| compound | case | theory | remark | energy of removal at the most favourable site found, using surface ligands where any are needed [eV] |
|---|---|---|---|---|
| initially bare Ru(0001), after adsorbing 4.0 Br per nm² | removal of one surface atom as Ru(g), 0.76 nm² cell | r²SCAN+rVV10 | not checked against measurements; an upper bound | 8.21 |
| OH-terminated amorphous Al₂O₃ (restructured, HF uptake of 5.4 molecules nm⁻²) | removal of one surface atom as H2O(g), 1.11 nm² surface cell | r²SCAN+rVV10 | not checked against measurements; a rebuilt layer, which a real surface needn't reach; an upper bound; one patch of a glass that a learned potential made | 1.02 |
| initially bare Si0.5Ge0.5(100), with buckled dimers (p(2×2)), after adsorbing 3.3 Br per nm² | removal of one surface atom as SiBr(g), 1.23 nm² cell | r²SCAN+rVV10 | not checked against measurements; an upper bound; one random arrangement of the alloy | 4.87 |
| rearranged form of bare β-Ga2O3(010), after adsorbing 20.4 H per nm² | removal of one surface atom as H2O(g), 1.37 nm² cell | r²SCAN+rVV10 | not checked against measurements; a rebuilt layer, which a real surface needn't reach; an upper bound | 0.64 |
| initially bare Ir(111), after adsorbing 7.9 N per nm² | removal of one surface atom as Ir(g), 0.76 nm² cell | rev-vdW-DF2//r²SCAN+rVV10 | not checked against measurements; an upper bound | 8.55 |
| rearranged form of amorphous InGaZnO4 with OH, after replacing 5.2 OH per nm² by Cl | removal of one surface atom as GaCl3(g), 1.16 nm² cell | HSE06//r²SCAN+rVV10 | not checked against measurements; a rebuilt layer, which a real surface needn't reach; an upper bound; one patch of a glass that a learned potential made | 4.13 |
| clean Al(100) surface after uptake of 12.6 H atoms/nm² | removal of one surface atom as Al(g), 1.27 nm² surface cell | r²SCAN+rVV10 | not checked against measurements; an upper bound | 4.49 |
| initially clean (100) surface of MgO after 2.8 O per nm² have each been replaced by 2 Cl | removal of one surface atom as MgCl2(g), 1.41 nm² surface cell | HSE06//r²SCAN+rVV10 | not checked against measurements; a rebuilt layer, which a real surface needn't reach; an upper bound | 1.90 |